Calculated properties

r²SCAN gives Rh3PdGe2 in Pmc2_1, no. 26 an energy of formation of -0.48 eV/atom.

r2SCAN+U gives Be3Fe4Si3O12Se in P2, no. 3 an energy of formation of -2.46 eV/atom.

r2SCAN+rVV10 gives C22H10F8 in P21/c an energy of formation of -0.37 eV/atom.

r²SCAN predicts that Li4Au2PbSn in P-4m2, no. 115 has an energy of formation of -0.50 eV/atom.

r²SCAN gives LiScMo2O8 in P-3m1, no. 164 an energy of formation of -2.52 eV/atom.

r²SCAN gives ZrTiPt in Imma, no. 74 an energy of formation of -0.84 eV/atom.

r²SCAN gives SrLa2Rh2 in C2/m an energy of formation of -0.59 eV/atom.

r2SCAN+rVV10 gives Fr2CdSe2 in Ibam, no. 72 an energy of formation of -1.17 eV/atom.

r²SCAN gives Na8AuHg2 in C2/m, no. 12 an energy of formation of -0.18 eV/atom.

r²SCAN predicts that Rb6IF12 in R-3, no. 148 has an energy of formation of -2.32 eV/atom.

r2SCAN+rVV10 gives Ca(H2PO2)2 in C2/c an energy of formation of -1.64 eV/atom. When Ca(H2PO2)2 (C2/c) is measured, the formation enthalpy is -1752.7 kJ/mol (single crystal, 298 K).

r²SCAN predicts that Rb2ZnPdF6 in Fm-3m, no. 225 has an energy of formation of -2.47 eV/atom.

r²SCAN gives TaV5C6 in C2/m, no. 12 an energy of formation of -0.54 eV/atom.

r²SCAN gives RbCuTiSeS2 in P2_1/m, no. 11 an energy of formation of -1.25 eV/atom.

r²SCAN gives Li2PbSiSe4 in Cm, no. 8 an energy of formation of -0.93 eV/atom.

r2SCAN+rVV10 gives SrAgScTe3 in Pnma, no. 62 an energy of formation of -1.32 eV/atom.